With DD-PBE0, we obtain for the N2 interstitial in amorphous Ga-Zn oxide with a cation ratio of Ga:Zn = 5:1 (EF = E_CBM, with respect to N2(g), site bordering a void, geometry at charge 0: N2 molecule, both N atoms without metal bonds) (remark: a learned potential made the glass; not checked against measurements; without dispersion; one site in one model) a defect formation energy E^f[X^q] for q = 0 of 1.21 eV. Calculations on a single Cl-for-O substitution in an amorphous oxide with cation composition In:Ga:Zn = 1:3:2 (O site originally coordinated by Ga (1.85 Å) and two In (2.09, 2.09 Å), EF at the CBM, referenced to ½Cl2 and ½O2) with HISS (remark: a learned potential made the glass; not checked against measurements; one site in one model) yield a defect formation energy E^f[X^q] for q = +1 of 3.10 eV and a defect formation energy E^f[X^q] for q = -1 of 3.31 eV. Calculations on CH3CHCH on MnP-type RhSi(011), Si-terminated, in the b < a < c axis setting with RPBE//rev-vdW-DF2 (remark: the same calculation in rev-vdW-DF2 missed its lab check) yield a formation energy referenced to gas-phase CH4 and H2 of 3.01 eV. With HSE, we obtain for interstitial O atom in the vicinity of the a-Al2O3/a-InGaZn4O7 interface (distance to interface 2 = 5.4 Å, in a-Al2O3, CN(O) = 1 at q = +2, CN(Al) = 4 at q = -2, EF - E_VBM(a-InGaZn4O7) = 0, μ referenced to O2 molecules) (remark: one site in one model; not converged with the cell's size; its depth differs with its charge; not checked against measurements) an E^f (q = -2) of 4.78 eV. Calculations on CoCp adsorbed on Co(0001) with RPBE//rev-vdW-DF2 (remark: the same calculation in rev-vdW-DF2 missed its lab check) yield an energy of formation from Co(s), CH4(g) and H2(g) of 6.48 eV. Calculations on CHCCHC adsorbed on Cu(111) with optB88-vdW//rev-vdW-DF2 (remark: the same calculation in rev-vdW-DF2 missed its lab check) yield a formation energy referenced to gas-phase CH4 and H2 of 7.56 eV. Calculations on ZrI2 adsorbed on Si-terminated ZrSi2(021) (axes c < a < b) with optB88-vdW//rev-vdW-DF2 (remark: the same calculation in rev-vdW-DF2 missed its lab check) yield an energy of formation from Zr(s), HI(g) and H2(g) of -4.74 eV. With DD-PBE0, we obtain for self-trapped holes (peroxide, charge state +2) in amorphous Ga-Zn-O (Ga:Zn = 1:1) (on atoms within a few Å of an O site at the top of the valence band, originally bonded to Zn at 1.91 Å, Zn at 1.99 Å, Zn at 2.02 Å, Zn at 2.05 Å, Fermi level at the conduction band minimum, against the perfect film) (remark: a learned potential made the glass; not checked against measurements, and a related check on crystals missed; one site in one model) a defect formation energy E^f[X^q] for q = +2 of 5.97 eV. Calculations on Ti(N(CH3)2) adsorbed on N/Ti-terminated TiN(100) with r2SCAN+rVV10//rev-vdW-DF2 (remark: the same calculation in rev-vdW-DF2 missed its lab check) yield a formation energy ΔEf with respect to solid titanium and gaseous CH4, NH3 and H2 of 2.21 eV. Calculations on an interstitial N2 molecule in amorphous In-Ga-Zn oxide (In:Ga:Zn = 3:1:1) (mean over sites beside voids, Fermi level at the conduction band minimum, against N2 gas) with HSE06 (relaxed in HSE06) (remark: a learned potential made the glass; not checked against measurements; without dispersion) yield a defect formation energy E^f[X^q] for q = 0 of 1.21 eV. With DD-PBE0, we obtain for a single N-for-O substitution in an amorphous oxide with cation composition In:Ga:Zn = 1:4:1 (former O site (originally Zn/Zn/Ga/In neighbors at 1.96/1.98/2.02/2.17 Å), EF at CB edge, vs. 1/2 N2 and 1/2 O2) (remark: a learned potential made the glass; not checked against measurements, and a related check on crystals missed; one site in one model) a defect formation energy E^f[X^q] for q = -1 of 3.09 eV. With optB88-vdW//rev-vdW-DF2, we obtain for cyclo[C(CHC)CH(O)CCHCHCH]* on Ru(10-15) (remark: the same calculation in rev-vdW-DF2 missed its lab check) an energy of formation from CH4(g), H2O(g) and H2(g) of 7.50 eV. With rev-vdW-DF2, we obtain for cyclo[C(CH2CH3)CH2CH2CHCH] adsorbed on Mo(110) (remark: this method missed its lab check) a formation energy referenced to gas-phase CH4 and H2 of 4.36 eV. With HISS, we obtain for one added water molecule (whole or as two hydroxyls) in amorphous In-Ga oxide (In:Ga = 1:2) (at a site beside a void where it rests at charge 0 as two hydroxyls, with O bonded to Ga at 1.86 Å, Ga at 2.09 Å, and O bonded to Ga at 1.89 Å, Ga at 2.07 Å, Fermi level at the conduction band minimum, against water vapour) (remark: a learned potential made the glass; not checked against measurements, and a related check on crystals missed; without dispersion; one site in one model) a defect formation energy E^f[X^q] for q = 0 of -0.98 eV. Calculations on CHC on Al/Sc-terminated Al3Sc(111) with 13.8 preadsorbed Al atoms/nm² (simulation cell of 1.16 nm² in the surface plane) with RPBE//rev-vdW-DF2 (remark: the same calculation in rev-vdW-DF2 missed its lab check on clean surfaces) yield a formation energy referenced to gas-phase CH4 and H2 of 3.71 eV and a ΔE_ads relative to the clean surface (positive = weaker adsorption) of 0.00 eV. Calculations on SiHOH adsorbed on Si-terminated tetragonal WSi2(112) with RPBE//rev-vdW-DF2 (remark: the same calculation in rev-vdW-DF2 missed its lab check) yield an energy of formation from H2O(g), SiH4(g) and H2(g) of -0.81 eV. With rev-vdW-DF2, we obtain for AlH2(ads) on Pt(111) (remark: this method missed its lab check; a bond is so stretched that an adsorbate may be little more than its pieces) a formation energy relative to Al(s) and H2(g) of -2.03 eV. Calculations on interstitial H near the interface of nitrided SiO2 on 4H-SiC(11-20) (1.5 Å into the 4H-SiC from interface 2, bonded to 1 N at charge +1, bonded to 2 Si at charge -1, Fermi level at the VBM of 4H-SiC, against H2 molecules) with HSE (remark: one site in one model; its depth differs with its charge; not checked against measurements) yield an E^f (q = -1) of 4.29 eV. With optB88-vdW//rev-vdW-DF2, we obtain for C2H5 on the mixed cobalt/silicon-terminated CoSi (100) surface (remark: the same calculation in rev-vdW-DF2 missed its lab check) a formation energy referenced to gas-phase CH4 and H2 of 0.75 eV. With HSE, we obtain for interstitial H in amorphous In-Zn oxide (In:Zn = 2:1) (mean over sites, Fermi level at the conduction band minimum, against ½H2) (remark: a learned potential made the glass; not checked against measurements) a defect formation energy E^f[X^q] for q = +1 of -1.26 eV. Calculations on one added water molecule (whole or as two hydroxyls) in amorphous In-Ga-Zn oxide (In:Ga:Zn = 2:1:2) (at a site beside a void where it rests at charge 0 as two hydroxyls, with O bonded to Ga at 2.10 Å, Zn at 2.19 Å, In at 2.28 Å, and O bonded to Ga at 1.92 Å, Zn at 2.20 Å, In at 2.22 Å, Fermi level at the conduction band minimum, against water vapour) with DD-PBE0 (remark: a learned potential made the glass; not checked against measurements, and a related check on crystals missed; without dispersion; one site in one model) yield a defect formation energy E^f[X^q] for q = 0 of -0.32 eV. Calculations on F on O's site in amorphous In-Ga-Zn oxide (In:Ga:Zn = 3:2:1) (at an O site originally bonded to Ga at 1.85 Å, Ga at 1.88 Å, In at 2.20 Å, Fermi level at the conduction band minimum, against ½F2 and ½O2) with HISS (remark: a learned potential made the glass; not checked against measurements; one site in one model) yield a defect formation energy E^f[X^q] for q = +1 of -0.38 eV and a defect formation energy E^f[X^q] for q = -1 of 1.30 eV. Calculations on SiHCl2 adsorbed on Si-terminated tetragonal MoSi2(112) precovered with 4.0 N(CH3)2 per nm² (simulation cell of 1.24 nm² in the surface plane) with rev-vdW-DF2 (remark: this method missed its lab check on clean surfaces) yield an energy of formation from HCl(g), SiH4(g) and H2(g) of -1.82 eV. With DD-PBE0, we obtain for a +2 charged peroxide defect (self-trapped holes) in amorphous indium gallium zinc oxide (In:Ga:Zn = 2:3:1) (on atoms within a few Å of an O site at the top of the valence band, originally bonded to Ga at 1.90 Å, Zn at 1.96 Å, In at 2.09 Å, Fermi level at the conduction band minimum, against the perfect film) (remark: a learned potential made the glass; not checked against measurements, and a related check on crystals missed; one site in one model) a defect formation energy E^f[X^q] for q = +2 of 4.57 eV.